1. zircon-type ZrSiO$_{4}$, vacancy on the oxygen sublattice complexed with a fluorine substitutional on oxygen (VO–FO), charge 0, spin 1/2, about Cs symmetry: PBEsol on HSE06 geometries (remark: this charge is never the stable one) net spin on all the F atoms 0.05 electrons, net spin on all the O atoms 0.24 electrons, net spin on all the Si atoms 0.35 electrons, net spin on all the Zr atoms 0.37 electrons
2. B in an interstitial site of the (103) symmetric tilt grain boundary about [010] in C11b WSi$_{2}$, one solute atom per 1.00 nm²: RPBE (remark: not checked against measurements) segregation energy from an interstitial site in bulk WSi2 (negative if bound) (most stable site) -1.61 eV
3. gaseous Sc(SH)3, name: tris(sulfanyl)scandium: binary-encounter-Bethe (BEB) theory on G0W0 levels//ωB97X-D3(BJ) (remark: not checked against measurements) total electron-impact ionization cross section at 12 eV 1.38 Å², total electron-impact ionization cross section at 15 eV 4.14 Å², total electron-impact ionization cross section at 20 eV 8.32 Å², total electron-impact ionization cross section at 30 eV 13.3 Å², total electron-impact ionization cross section at 50 eV 16.4 Å², total electron-impact ionization cross section at 70 eV 16.6 Å²
4. ScCp3 adsorbed on Sc/Si-terminated ScSi(010) (axes c < a < b): rev-vdW-DF2 (remark: an adsorbate's ring lies on the surface, and has nearly left its metal) shortest bond from adsorbate Sc to surface Sc 3.51 Å, Sc-H bond length within the adsorbate 2.12 Å